Computed values

When the etch step (*Si)3Si(OH) + H2O(g) → (*Si)2Si(OH)2 + *SiH (H2O breaking the Si-Si back bond) on slab of Si(111) whose top-layer atoms are each capped with one H (1.15 nm² surface cell) is calculated with r2SCAN+rVV10, the change in zero-point energy from the adsorbed reactant to the transition state is -0.12 eV, the zero-point energy correction to the TS energy with respect to the isolated reactants is -0.03 eV, the ZPE correction to E_ads (before reaction) is 0.09 eV and the zero-point energy correction to the reaction energy relative to the separated reactants is 0.03 eV.
We ran r2SCAN+rVV10 on the etch step (*O)3Si(OH) + HI(g) → (*O)3SiI + H2O(g) (HI replacing OH) on hydroxylated (101) surface of α-cristobalite SiO2 with 4.9 single silanol groups nm⁻² (1.63 nm² surface cell) and found that its ZPVE correction to the activation barrier from the adsorbed state is 0.11 eV, its ZPE correction to the transition-state energy (vs. separated reactants) is 0.15 eV, its zero-point energy correction to the pre-reaction adsorption energy is 0.04 eV and its ZPE correction to the reaction energy (separated reactants → separated products) is 0.06 eV.